Task: estimate the scalar-relativistic ωB97M-V result for the isolated neutral Na–Ca diatomic system (lowest-energy state found, with respect to the isolated atoms) (remark: not checked against measurements).
Answer: interaction energy (1.5 Å apart) 11.25 eV, interaction energy (1.6 Å apart) 8.297 eV, interaction energy (1.8 Å apart) 4.928 eV, interaction energy (2 Å apart) 3.246 eV, interaction energy (2.2 Å apart) 2.184 eV and interaction energy (2.4 Å apart) 1.327 eV

Q: What does r2SCAN+rVV10 give for the reaction Zn* + DME(g) → Zn(DME)* (DME = 1,2-dimethoxyethane) at a top Zn atom (originally bonded to 4 F and 1 O) on fluorinated wurtzite ZnO(10$\bar{1}$0) with 11.9 F/nm² (cell area 1.34 nm²) (remark: not checked against measurements; the surface is metastable, as it has a lower form)?
A: The reaction energy of the ligand's uptake is -1.37 eV.

Q: What does HISS give for O$_{2}$ as a molecular interstitial in an amorphous oxide with cation composition Ga:Zn = 1:2 (cavity-adjacent position occupied in the 0 charge state by spin-triplet O$_{2}$, both O atoms uncoordinated by metal, ε$_{F}$ at the CBM, chemical potential taken from O$_{2}$ gas) (remark: a learned potential made the glass; not checked against measurements, and a related check on crystals missed; without dispersion; one site in one model)?
A: The formation energy (charge 0) is 0.30 eV, the formation energy (charge -1) is -0.74 eV and the formation energy (charge -2) is -1.89 eV.

Task: estimate the HSE06 on r2SCAN geometries result for an O atom (bonded to 2 In and 1 Ga; 2.67 Å from the defect) at interstitial H (charge -1; as a hydroxyl; nearest metals Zn at 2.3 Å, Ga at 2.3 Å, In at 2.5 Å, Ga at 2.8 Å and In at 2.8 Å) in a-InGaZnO$_{4}$ (cooling rate 3 K/ps) (remark: such values missed their lab check; a learned potential made the glass; it may ionize in a larger cell; metals trap two of the electrons, and in HSE06 such forms are almost never as stable as charge +1).
Answer: quadrupole coupling C_Q of ¹⁷O 5.24 MHz

Task: estimate the PBEsol ΔSCF on r2SCAN+rVV10 geometries result for a surface Al atom (bonded to 6 Ni and 4 Al, and to O of the adsorbate; 0.1 Å above the adsorbate-free surface's top heavy atom; one of 2 alike) beside intact adsorbed Cr(CO)6 on pristine NiAl (110) facet (adsorption density 1.08 nm⁻²) (remark: its lab check passed, but had no case like this; at best metastable, as a reacted form is lower).
Answer: core-level Al 2p3/2 binding-energy shift (relative to the substrate's own line) 0.55 eV

Task: estimate the r2SCAN result for Er incorporated on the C sublattice in 4H-CSi (4H, C(k) site, q = +2, 1 unpaired e⁻, off-center Er).
Answer: distance from Er to Si (the nearest Si among the neighbors of Er and of its starting site) 2.35 Å, stretching force constant between Er and Si (the nearest Si among the neighbors of Er and of its starting site) 15.5 eV/Å², distance from Er to Si (the 2nd nearest Si among the neighbors of Er and of its starting site) 2.36 Å, stretching force constant between Er and Si (the 2nd nearest Si among the neighbors of Er and of its starting site) 18.5 eV/Å², distance from Er to C (the 2 nearest C among the neighbors of Er and of its starting site) 2.45 Å and stretching force constant between Er and C (the 2 nearest C among the neighbors of Er and of its starting site) 5.1 eV/Å²

Q: What does PBEsol give for Mn substituting for Al at the (211) twin boundary in θ-CuAl2 (one solute atom per 0.74 nm²) (remark: not checked against measurements)?
A: The Rice-Wang change in the work of separation per solute atom (negative if embrittling) (solute at its most stable site on either fracture surface) is 0.29 eV.

Task: estimate the B2GP-PLYP-D3(BJ)//ωB97X-D3(BJ) result for TaCl$_{2}$Br$_{2}$ → TaClBr$_{2}$ + Cl (gas phase) (remark: not checked against measurements; a ground state's spin is unsure).
Answer: bond dissociation energy at 0 K 4.55 eV

Task: estimate the r2SCAN result for niobium-site nickel ($\mathrm{Ni_{Nb}}$) in Nb$_{2}$N (space group P$\bar{3}$1m) (Δμ$_{i}$ ≤ 0 and vacancy E$_{f}$ ≥ 0 as the only bounds on the rich limits, no limits from other compounds) (remark: not checked against measurements).
Answer: solution energy (Nb-rich, Ni from bulk Ni) 2.44 eV and solution energy (N-rich, Ni from bulk Ni) 0.86 eV

Task: estimate the r2SCAN result for a Ga atom (bonded to 6 O; to 5 O without the defect; 3.75 Å from the defect) at an O vacancy holding one H (charge -1; as H on metal; the missing O was bonded to 3 Ga; nearest metals Ga at 1.7 Å, Ga at 1.9 Å, Ga at 2.2 Å, Ga at 2.7 Å and Ga at 3.2 Å) in amorphous Ga$_{2}$O$_{3}$ (remark: not checked against measurements; a learned potential made the glass; metals trap two of the electrons, and in HSE06 such forms are almost never as stable as charge +1; without the cell's charged background, about 0.2 eV higher per unit of positive charge; with the core hole its sign may differ).
Answer: initial-state Ga 1s binding-energy shift (relative to its element's mean in the defect-free film) -0.03 eV and initial-state Ga 1s binding-energy shift (relative to the same atom without the defect) 0.09 eV

Q: What does optB88-vdW//rev-vdW-DF2 give for the decomposition of surface-bound AlHCl to surface-bound AlH and chlorine adatom on Cu(111) (remark: the same calculation in rev-vdW-DF2 missed its lab check)?
A: The activation barrier from the adsorbed reactant is 0.46 eV.

Q: What does r2SCAN+rVV10 give for wurtzite GaN with 8.33% Zn and 4.17% Nb on the cation sublattice (cell and ions relaxed to zero stress, single Ga$_{42}$Zn$_{4}$Nb$_{2}$N$_{48}$ SQS cell)?
A: The mean Born effective charge of Ga (perpendicular to c) is 2.68 e, the mean Born effective charge of Ga (along c) is 2.81 e, the mean Born effective charge of Zn (perpendicular to c) is 1.90 e, the mean Born effective charge of Zn (along c) is 1.99 e, the mean Born effective charge of Nb (perpendicular to c) is 3.84 e and the mean Born effective charge of Nb (along c) is 4.42 e.

Q: What does rev-vdW-DF2 give for the reaction iPr-dad* → CH3CH(CH3)NCHCNCH(CH3)CH3* + H* on Si-terminated NiSi2(111) (iPr-dad: 1,4-diisopropyl-1,4-diazabutadiene)?
A: The C-H distance in the transition state (breaking bond) is 1.48 Å, the magnitude of the transition state's imaginary frequency (rigid slab) is 1061 cm-1, the net Bader charge on the adsorbate in the transition state is -1.58 e and the zero-point correction to the forward barrier is -0.18 eV.

Task: estimate the PBE0-D3(BJ)//ωB97X-D3(BJ) result for the gas-phase DEA reaction SiFBr + e⁻ → SiF⁻ + Br (remark: not checked against measurements).
Answer: thermochemical threshold energy at 0 K 2.96 eV

Q: What does ωB97M-V//r2SCAN+rVV10 give for adsorbed CF$_{4}$ on clean GaN(10$\bar{1}$0) (coverage 1.01 × 10¹⁴ cm⁻², molecular state) (remark: not checked against measurements)?
A: The adsorption energy (negative if bound) is -0.32 eV.

Task: estimate the r2SCAN with spin–orbit coupling + Boltzmann transport with a constant mean free path result for LaNiSi2 (space group Cmcm) (r2SCAN structure, axes c < a < b) (remark: not checked against measurements).
Answer: transverse orbital magnetoresistance Δρ/ρ (averaged over three axes, with field times mean free path at 100 T nm) 2.0 %, transverse orbital magnetoresistance Δρ/ρ (averaged over three axes, with field times mean free path at 1000 T nm) 44 %, longitudinal orbital magnetoresistance Δρ/ρ (averaged over three axes, with field times mean free path at 100 T nm) 0.84 % and longitudinal orbital magnetoresistance Δρ/ρ (averaged over three axes, with field times mean free path at 1000 T nm) 16 %

Q: What does PBE0-D3(BJ)//ωB97X-D3(BJ) give for the gas-phase dissociative electron attachment e⁻ + B(vinyl)Cl2 → B(vinyl)Cl + Cl⁻ (remark: not checked against measurements)?
A: The thermochemical threshold energy at 0 K is 1.62 eV.

Task: estimate the RPBE//rev-vdW-DF2 result for the reaction Ru(CO)$_{2}$* → Ru(CO)* + CO* on Ru/Si-terminated CsCl-type RuSi(110) (remark: this method puts whole depositions too far uphill).
Answer: reaction energy (each species adsorbed separately) 0.29 eV

Q: What does PBEsol on r2SCAN geometries give for vacancy-mediated migration of copper in TiTaN$_{2}$ (space group I4$_{1}$/amd) (ordered alloy, substitutional on the N site, paired with a N vacancy) (remark: not checked against measurements; activation energies built on it missed their lab check)?
A: The migration barrier (along [010]) is 2.61 eV, the upper bound on the migration barrier (in all three dimensions) is 2.82 eV and the top of the highest hop in which the guest moves (above the lowest guest-vacancy pair) is 1.86 eV.

Task: estimate the ωB97M-V/SMD//B3LYP-D4 result for the first intermediate in the aqueous cleavage of the Si-N bond of Si(NH2)(OH)2-NH2 (a cluster model of silicon nitride) by acid hydrolysis with H3O⁺ (3 further explicit waters, etchant at 1 mol/L, associative path; at this point: adduct).
Answer: Si-N Wiberg bond order (bond to the leaving group) 0.45, intrinsic atomic orbital charge on the central Si 1.83 e and intrinsic atomic orbital charge on the leaving N -0.77 e

Q: What does r2SCAN-D4//ωB97X-D3(BJ) give for the encounter complex of SiH$_{3}$CH$_{3}$ and SiH$_{2}$ preceding the gas-phase insertion that yields CH$_{3}$SiH$_{2}$SiH$_{3}$ (calculated as a singlet) (remark: not checked against measurements)?
A: The enthalpy at 298 K relative to the separated reactants is -77.3 kJ/mol.

Task: estimate the PBEsol result for the Al vacancy on Al/Rh-terminated CsCl-type RhAl(110) (ideal cut) (remark: the same calculation in r2SCAN missed its lab check on pure metals' adatoms).
Answer: migration barrier (along [001]) 1.20 eV and activation energy of diffusion, formation plus migration (along [001], stoichiometric crystal at 300 °C) 3.16 eV

Q: What does r2SCAN give for Si at the fcc Ir Σ5 (310)[001] symmetric tilt GB (solute swapped for an Ir atom 1.8 Å from the plane of the boundary, one per 0.94 nm² of boundary area) (remark: this method missed its lab check)?
A: The segregation energy from a substitutional site in bulk Ir (negative if bound) is -0.89 eV.

Q: What does optB88-vdW//r2SCAN+rVV10 give for MoO2Cl2 adsorbed on a full inhibitor layer of acetic acid (bound by AcOH + OH* → C2H3O2* + H2O; 3.9 per nm²), less one molecule per cell, on amorphous Ta2O5 with 4.7 OH per nm² (1.27 nm² cell) (remark: not checked against measurements; one patch of a glass that a learned potential made; the slab has a lower form)?
A: The molecular adsorption energy (negative if bound) is -1.76 eV.